When a neutral Y vacancy in Mg2YSi2 in P4/mmm (30-atom cell, from the pure elements) is calculated with LAK (remark: doubtful: it includes the strain energy of another functional's geometry), the formation energy E_f is 3.4 eV.
When selenium on the chlorine site (site 2 of 2) in triclinic HgTi2Cl4 in P-1 (site fraction 1/16) is calculated with HSE06+D3(BJ) (remark: doubtful: the cells may be in different spin or electronic states, so their differences needn't come from the stated change), the theoretical maximum gap around the Fermi energy is 0.870 eV and the theoretical energy gap between occupied and unoccupied states is 0.870 eV.
We ran r2SCAN+D3(BJ)-ATM on triclinic AgBaF5 in P-1 (remark: doubtful) and found that its electron effective mass m* is 3.79 mₑ.
When bromine on the tellurium site in trigonal ordered Hg0.25Zn0.75Se0.75Te0.25 in P3m1 (site fraction 1/4) is calculated with DFT (r2SCAN), the ΔE_sub is -0.4 eV.
We ran r2SCAN+rVV10 on tetragonal Fe2Ti5Ta in P-4m2 and found that its formation enthalpy is 0.1 eV/atom.
We ran DFT-PBEsol on the hexagonal AgBaSi(11-20) surface in P6_3/mmc (t_film = 4.4 Å) and found that its E_vac − E_F is 3.0 eV.
We ran DFT-PBEsol on Al5NAs4 in Cm and found that its harmonic average of the effective mass of holes over crystal directions is 0.414 mₑ, its polycrystalline shear modulus in the Voigt-Reuss-Hill approximation is 43.89 GPa, its VRH-averaged elastic modulus E is 111.9 GPa, its ν (Hill average) is 0.275 and its isotropic aggregate V_P is 6.103 km s⁻¹.
We ran DFT (r2SCAN) on tetragonal Be2SrP2 in I4/mmm and found that its mean atomic volume is 17 Å³/atom.